Simulation summary

crystal	space group	theory	remark	result
monoclinic MnFe2Ni	C2/m	PET-OMat-S (machine-learned potential)	-	shear modulus (Hill average) 70.63 GPa; Young's modulus (Hill average) 160.7 GPa
Mo2S3Te	Imm2	SevenNet-0+D3(BJ) (machine-learned potential)	-	shear modulus (Hill average) 16.73 GPa; Young's modulus (Hill average) 45.82 GPa; Poisson's ratio (Hill average) 0.369
MnFePtNi9	P4mm	PET-OMat-S (machine-learned potential)	-	shear modulus (Hill average) 89.05 GPa; Young's modulus (Hill average) 230.2 GPa; elastic constant C11 256.1 GPa; elastic constant C12 150.9 GPa; elastic constant C13 148.7 GPa; elastic constant C33 258.0 GPa
trigonal NiCuAl2	P3m1	EAM (force field)	doubtful: it relaxed to a cell whose proportions differ from the given one's by over 8%	shear modulus (Hill average) 28.95 GPa; Young's modulus (Hill average) 77.40 GPa; elastic constant C11 112.2 GPa; elastic constant C12 65.17 GPa; elastic constant C13 54.20 GPa; elastic constant C33 140.6 GPa
rhombohedral LaScAl2O6	R3	MACE-MPA-0+D3(BJ) (machine-learned potential)	-	shear modulus (Hill average) 108.2 GPa; Young's modulus (Hill average) 271.8 GPa; elastic constant C11 371.4 GPa; elastic constant C12 135.8 GPa; elastic constant C13 90.92 GPa; elastic constant C33 305.4 GPa
orthorhombic CuZn4O5	Imm2	MACE-MPA-0 (machine-learned potential)	-	shear modulus (Hill average) 31.16 GPa; Young's modulus (Hill average) 86.19 GPa; Poisson's ratio (Hill average) 0.383; longitudinal speed of sound in a polycrystal 5.495 km/s; transverse speed of sound in a polycrystal 2.393 km/s; elastic Debye temperature 348.0 K
tetragonal NbTaCo6	P4/mmm	SevenNet-l3i5 (machine-learned potential)	-	shear modulus (Hill average) 69.39 GPa; Young's modulus (Hill average) 189.3 GPa; elastic constant C11 303.7 GPa; elastic constant C12 194.0 GPa; elastic constant C13 196.1 GPa; elastic constant C33 304.8 GPa
rhombohedral Ga5P3As2	R3m	PET-MAD-S 1.6 (machine-learned potential)	-	shear modulus (Hill average) 45.53 GPa; Young's modulus (Hill average) 112.7 GPa; elastic constant C11 140.1 GPa; elastic constant C12 41.55 GPa; elastic constant C13 32.64 GPa; elastic constant C33 150.8 GPa